* Li-Hf-Ni-Al compound LiHfNiAl in F-43m: HSE06 hybrid DFT calculated E_gap 1.0 eV